Calculated properties

| formula | space group | method | result |
|---|---|---|---|
| monoclinic La6PSe3S2 | #12 | r2SCAN+rVV10 | unscreened plasma energy of free electrons 3.77 eV; least unscreened plasma energy over polarisations 3.08 eV; lowest plasmon 2.00 eV; width of clear window above plasmon 0.00 eV; plasmonic quality −ε1/ε2 at 633 nm 0.19; sunlight absorbed by an opaque piece 48 % |
| Mg4IrPd2 | R-3m | r2SCAN | width of hyperbolic range 0.00 eV; mean interband ε2 from 800 to 2500 nm 38 |
| orthorhombic Ag2Au3Sb | #65 | r2SCAN | interband ε2 (0.5 eV) 66; interband ε2 (0.75 eV) 48; interband ε2 (1 eV) 46; interband ε2 (1.25 eV) 34; interband ε2 (1.5 eV) 25; interband ε2 (2 eV) 17 |
| Ba4AgGa3 | Pmm2 | r2SCAN | electrons per atom (filled shells, Ba 5p) 6.0; band centre from the Fermi level (filled shells, Ba 5p) -14.26 eV; electrons per atom (filled shells, Ag 4d) 9.8; band centre from the Fermi level (filled shells, Ag 4d) -5.04 eV; electrons per atom (filled shells, Ga 4s) 1.5; band centre from the Fermi level (filled shells, Ga 4s) -5.91 eV |
| orthorhombic Ba2Ag2In | #71 | r2SCAN | shear modulus 13.7 GPa; Young's modulus 36.1 GPa; Poisson ratio 0.32; density 6.36 g/cm³; hydrostatic bulk modulus 32.5 GPa; universal anisotropy index 0.50 |
| monoclinic MnSb2F8 | #12 | r2SCAN+U+rVV10 | quadrupole coupling size (Sb) 406 MHz; highest NQR line (Sb) 121 MHz |
| orthorhombic CaMgIr | #62 | r2SCAN | reflectance (450 nm) 52 %; reflectance (550 nm) 53 %; reflectance (633 nm) 54 %; reflectance (650 nm) 54 % |
| monoclinic Sr2YbTaO6 | #14 | r2SCAN | sizes of spin moments (with spin-orbit coupling, Yb) 0.86 μB |
| monoclinic K2Li2NpO4 | #12 | r2SCAN+U | mean Bader basin volume (K) 19.4 Å³; mean Bader basin volume (Li) 2.9 Å³; mean Bader basin volume (Np) 16.6 Å³; mean Bader basin volume (O) 17.1 Å³ |
| rhombohedral Hf3Zr3NbN8 | #166 | r2SCAN | volume 12.2 Å³ per atom |
| monoclinic In3NpBr7 | #8 | r2SCAN+rVV10 | nearest neighbours (Np–Br) 2.76 Å; nearest neighbours (In–Br) 2.97 Å |
| B19 WIr | #51 | r2SCAN | states at the Fermi level per eV per atom of its element (W 5d) 0.64; states at the Fermi level per eV per atom of its element (Ir 5d) 0.38 |
| monoclinic C14H16N14Zn | #12 | r2SCAN+rVV10 | energy above hull 251 meV/atom; cohesive energy 4.72 eV/atom; density 1.57 g/cm³ |
| triclinic C24H20Cd2Cl2N12O2 | #2 | r2SCAN+rVV10 shifted to the HSE06 gap | refractive index at long wavelengths 1.85; electronic permittivity 3.41; refractive index at 589 nm 1.94; birefringence at long wavelengths 0.439; birefringence at 589 nm 0.506; Abbe number 9.7 |
| monoclinic Rb3TiCl6 | #15 | r2SCAN+U+rVV10 | effective density of valence states at 300 K 5.6e+20 per cm³; distance to the next valence band of its spin 0.00 eV; distance to the valence top of the other spin 1.67 eV |
| hexagonal Ni2ZrSi | #194 | r2SCAN | Curie temperature 20 K; mean field temperature 25 K; Curie Weiss temperature 25 K; magnon bandwidth 145 meV |